Simulation summary

Calculations on Si on the Ga site (Si_Ga) (site 1 of 2) in Al3Ga4P7 (space group Imm2, orthorhombic) (1/8 substitution) with DFT-LDA (remark: doubtful: it includes the strain energy of another functional's geometry) yield a substitutional energy of 1.2 eV.
Calculations on Fe on the Al site (Fe_Al) (next to 2 As and 2 P) in Al2In6P5As3 (space group P1, triclinic) (1/4 substitution) with GGA-PBEsol yield a substitutional energy of 2.2 eV.
With HSE, we obtain for Hf on the Ti site (Hf_Ti) in Bi4Ti (space group C2/c, monoclinic) (1/6 substitution) a substitutional energy of 0.2 eV.
With r²SCAN+rVV10+SOC, we obtain for As on the S site (As_S) in Ni3MnS4 (space group P-43m, cubic) (1/16 substitution) a substitutional energy of 1.1 eV.
Calculations on Ti substituting for Sn in Sr2SnO4 (space group Cmce) (1 in 4) with r²SCAN yield a substitutional energy of -4.8 eV.
With r²SCAN+D3(BJ)-ATM, we obtain for Te on the Se site (Te_Se) (6-fold site) in rhombohedral Bi2Se3 (space group R-3m, rhombohedral) (1/21 substitution) a substitutional energy of 0.6 eV.
Calculations on aluminum replacing bismuth in anti-ThCr2Si2-type La₂BiO₂ (1 in 5) with r²SCAN yield a substitutional energy of 2.3 eV.
Calculations on a substitutional Pt atom (Pt_Ir) in Ir (1/27 substitution) with PET-OMat-S (machine-learned potential) yield a substitutional energy of 0.2 eV.
Calculations on Se on the Sb site (Se_Sb) (site 1 of 3) in ordered InP0.625Sb0.375 (space group P1, triclinic) (1/6 substitution) with r²SCAN (remark: doubtful) yield a substitutional energy of -0.4 eV.
Calculations on Sb on the Pt site (Sb_Pt) in PtTe5 (space group Cmmm, orthorhombic) (1/6 substitution) with PET-OMat-S (machine-learned potential) yield a substitutional energy of 1.0 eV.
Calculations on Mn on the Al site (Mn_Al) in AlPd2 (space group Pnma, orthorhombic) (1/8 substitution) with GGA-PBEsol yield a substitutional energy of 2.0 eV.
Calculations on Pb on the Al site (Pb_Al) in AlFe2Ta (space group P4/mmm, tetragonal) (1/8 substitution) with GGA-PBEsol yield a substitutional energy of 3.1 eV.